First-principles data

Compound  Case  Theory  C-Ti bond distance at the defect site [Å]
ferroelectric orthorhombic HfO2  complex of titanium replacing hafnium and carbon replacing oxygen (TiHf–CO), charge -2, at a 4-fold site of O, C1 symmetry  HSE06 at r2SCAN's lattice  1.842